Calculated properties

CCSD(T)//ωB97X-D3(BJ) gives the gas-phase dissociative ionization e⁻ + SnMeBr3 → SnMeBr2⁺ + Br + 2 e⁻ (remark: not checked against measurements) a thermochemical threshold energy at 0 K of 10.78 eV.
PBE0-D3(BJ)//ωB97X-D3(BJ) predicts that the gas-phase dissociative electron attachment e⁻ + ZrCl2(OMe)2 → ZrCl(OMe)2 + Cl⁻ (remark: not checked against measurements) has a thermochemical threshold energy at 0 K of 1.53 eV.
ωB97M-V//ωB97X-D3(BJ) gives the gas-phase ion-pair formation e⁻ + CF3CF=CH2 → CF3⁻ + CH2=CF⁺ + e⁻ (parent molecule: 2,3,3,3-tetrafluoropropene) (remark: not checked against measurements) a thermochemical threshold energy at 0 K of 11.46 eV.
B2GP-PLYP-D3(BJ)//ωB97X-D3(BJ) gives the gas-phase ion-pair formation e⁻ + Bi(vinyl) → Bi⁺ + C2H3⁻ + e⁻ (remark: not checked against measurements; an atom's spin-orbit lowering may be too small) a thermochemical threshold energy at 0 K of 8.79 eV.
CCSD(T)//ωB97X-D3(BJ) predicts that dissociative electron attachment to gas-phase CrOBr2 yielding CrBr2⁻ + O (remark: not checked against measurements; some of this molecule's thresholds have a large triples correction; spin-contaminated) has a thermochemical threshold energy at 0 K of 2.27 eV.
B2GP-PLYP-D3(BJ)//ωB97X-D3(BJ) predicts that the gas-phase dissociative electron attachment e⁻ + Si(nPr)Cl2 → Si(nPr)Cl⁻ + Cl (remark: not checked against measurements) has a thermochemical threshold energy at 0 K of 2.50 eV.
CCSD(T)//ωB97X-D3(BJ) gives dissociative electron attachment to gas-phase SiF2BrI yielding Br⁻ and SiF2I (remark: not checked against measurements) a thermochemical threshold energy at 0 K of 0.75 eV.
PBE0-D3(BJ)//ωB97X-D3(BJ) gives the gas-phase reaction e + Si3Cl8 → SiCl3SiClSiCl3 + Cl⁺ + 2e (parent molecule: octachlorotrisilane) (remark: not checked against measurements) a thermochemical threshold energy at 0 K of 17.35 eV.
r2SCAN-D4//ωB97X-D3(BJ) predicts that gas-phase dissociative attachment (e + BCl(NH2)2 → NH2⁻ + BCl(NH2)) (remark: not checked against measurements) has a thermochemical threshold energy at 0 K of 4.64 eV.
CCSD(T)//ωB97X-D3(BJ) gives the gas-phase dissociative ionization e⁻ + tBuBr → tBu + Br⁺ + 2 e⁻ (parent molecule: tert-butyl bromide) a thermochemical threshold energy at 0 K of 14.66 eV.
CCSD(T)//ωB97X-D3(BJ) gives the gas-phase dissociative ionization e⁻ + NHEt → MeCH=NH⁺ + H + 2 e⁻ (parent molecule: ethylaminyl radical) (remark: not checked against measurements) a thermochemical threshold energy at 0 K of 10.59 eV.
B2GP-PLYP-D3(BJ)//ωB97X-D3(BJ) gives the gas-phase dissociative electron attachment e⁻ + SiF3(acac) → SiF3⁻ + acac (acac: acetylacetonato) (remark: not checked against measurements) a thermochemical threshold energy at 0 K of 2.49 eV.
CCSD(T)//ωB97X-D3(BJ) predicts that the gas-phase dissociative ionization e⁻ + Ru(dmbd) → Ru + dmbd⁺ + 2 e⁻ (dmbd: 2,3-dimethylbutadiene) (remark: not checked against measurements; some of this molecule's thresholds have a large triples correction; an atom's spin-orbit lowering may be too small) has a thermochemical threshold energy at 0 K of 11.22 eV.
PBE0-D3(BJ)//ωB97X-D3(BJ) gives the gas-phase dissociative ionization e⁻ + W(CO)5(NCMe) → W(CO)4(NCMe)⁺ + CO + 2 e⁻ (NCMe: acetonitrile) (remark: not checked against measurements) a thermochemical threshold energy at 0 K of 9.11 eV.
B2GP-PLYP-D3(BJ)//ωB97X-D3(BJ) gives Cl atom loss on electron ionization of gaseous Ti(GeH3)Cl3 leaving a rearranged Ti(GeH3)Cl2⁺ cation and 2 free electrons (remark: not checked against measurements; a ground state's spin is unsure) a thermochemical threshold energy at 0 K of 12.02 eV.
r2SCAN-D4//ωB97X-D3(BJ) predicts that the gas-phase dissociative ionization e⁻ + Nb(OMe)3 → Nb(OMe)2⁺ + OCH3 + 2 e⁻ (remark: not checked against measurements) has a thermochemical threshold energy at 0 K of 10.73 eV.
ωB97M-V//ωB97X-D3(BJ) predicts that the gas-phase dissociative electron attachment e⁻ + FeCpCl → FeCl + Cp⁻ (remark: not checked against measurements; a ground state's spin is unsure) has a thermochemical threshold energy at 0 K of 2.13 eV.
B2GP-PLYP-D3(BJ)//ωB97X-D3(BJ) predicts that the gas-phase dissociative ionization e⁻ + MoO(OMe) → MoO⁺ + OCH3 + 2 e⁻ (remark: not checked against measurements; a ground state's spin is unsure) has a thermochemical threshold energy at 0 K of 12.03 eV.
PBE0-D3(BJ)//ωB97X-D3(BJ) gives the gas-phase dissociative ionization e⁻ + GeHEt3 → GeHEt2 + C2H5⁺ + 2 e⁻ (remark: not checked against measurements) a thermochemical threshold energy at 0 K of 11.27 eV.
ωB97M-V//ωB97X-D3(BJ) gives the gas-phase dissociative ionization e⁻ + GeMeI3 → GeMeI2 + I⁺ + 2 e⁻ (remark: not checked against measurements) a thermochemical threshold energy at 0 K of 12.84 eV.
B2GP-PLYP-D3(BJ)//ωB97X-D3(BJ) predicts that the gas-phase ion-pair formation e⁻ + nPrCHO → CH2CHO⁻ + C2H5⁺ + e⁻ (parent molecule: butanal) (remark: not checked against measurements) has a thermochemical threshold energy at 0 K of 9.69 eV.
r2SCAN-D4//ωB97X-D3(BJ) gives the gas-phase dissociative ionization e⁻ + ZnH(vinyl) → Zn(vinyl) + H⁺ + 2 e⁻ (remark: not checked against measurements) a thermochemical threshold energy at 0 K of 16.93 eV.
B2GP-PLYP-D3(BJ)//ωB97X-D3(BJ) predicts that the gas-phase dissociative electron attachment e⁻ + CHFClBr → CFClBr⁻ + H (remark: not checked against measurements) has a thermochemical threshold energy at 0 K of 1.90 eV.
B2GP-PLYP-D3(BJ)//ωB97X-D3(BJ) predicts that the gas-phase ion-pair formation e⁻ + SeH(NHMe) → Se(NHMe)⁺ + H⁻ + e⁻ (remark: not checked against measurements) has a thermochemical threshold energy at 0 K of 10.16 eV.